{"compound": "As vacancy near the interface of Al₂O₃ on As-terminated GaAs(001)", "system": "0.7 Å into the GaAs from interface 1, the upper As-terminated (001) face of GaAs against Al2O3, at a site bonded to 2 Al + 2 Ga", "method": "HISS", "remark": "one site in one model; includes a wider rearrangement of the stack; the defect moves or rebonds away from this site; the same calculation in HSE06 missed its lab check", "trap energy E_T − E_V for the 0/-1 transition, with respect to the GaAs valence band [eV]": 0.53}
{"compound": "near-interfacial arsenic vacancy in the HfO₂/GaAs(110) system", "system": "0.9 Å into the GaAs from interface 1, the upper (110) face of GaAs against HfO2, at a site bonded to 3 Ga + 1 Hf", "method": "HISS", "remark": "one site in one model; includes a wider rearrangement of the stack; not converged with the cell's size; the same calculation in HSE06 missed its lab check", "trap energy E_T − E_V for the +1/-1 transition, with respect to the GaAs valence band [eV]": 0.89}